Simulation summary

1. CaMg2Sn2 in P-3m1: r²SCAN+rVV10 atomic volume 27.9 Å^3/atom
2. Pb6Bi4SnTe11Se2 in P-1: r2SCAN crystal density 7.26 g/cm³, energy relative to competing phases 34 meV per atom, cohesive energy E_c 2.85 eV atom⁻¹
3. Y3CO in Fddd: r2SCAN bulk elastic modulus 96 GPa
4. Sc2WO6 in P2/c: r²SCANh (remark: without LO-TO splitting) maximum zone-center phonon frequency (no LO-TO splitting) 877 cm^-1
5. GaO (gallium monoxide) in Imm2: r2SCAN lattice contribution to the thermal conductivity along a at 300 K (Boltzmann transport, r2SCAN functional) 43.22 W/(m K), component of the lattice thermal conductivity tensor along b at 300 K (DFT-r2SCAN, BTE) 22.82 W/(m K), r2SCAN BTE lattice thermal conductivity along c at 300 K 32.14 W/(m K), Λ at κ_cum/κ_L = 0.5 (r2SCAN phonon BTE, 300 K) 75.7 nm, direction-averaged phonon thermal conductivity of the isotopically pure crystal at 300 K from the Boltzmann transport equation with r2SCAN 33.33 W/(m K), Γ_4ph/Γ_total of heat-carrying phonons at 300 K (r2SCAN, BTE) 9.3 %
6. Ca5Tm10H4O10F16 in P-3m1: PBEsol (remark: 4f levels left out) calculated energy gap 3.55 eV
7. CsNiO2 in C2/m: r²SCAN+U (remark: the magnetic order is undecided) total magnetic moment per atom 0.25 Bohr magnetons per atom
8. Tl4BaSe7 in Pmn21: r2SCAN optical permittivity ε_opt 10.62
9. Fe2Si3 in P-4c2: HSE06 calculated E_g (direct) 1.17 eV
10. Ga2OF4 in P-1: r2SCAN heat of formation -2.67 eV atom⁻¹
11. K4Hf2(O2)F10 in Pnnm: BSE on r²SCAN O K-edge linear dichroism 16.96 Mb, redshift of the first oxygen K-edge peak from the conduction band onset by the Bethe-Salpeter equation 6.6 eV
12. NaZrSb in P4/nmm: r2SCAN crystal density 4.78 g/cm³, energy relative to competing phases 158 meV per atom, cohesive energy E_c 3.65 eV atom⁻¹, DOS at the Fermi level 0.52 per eV per atom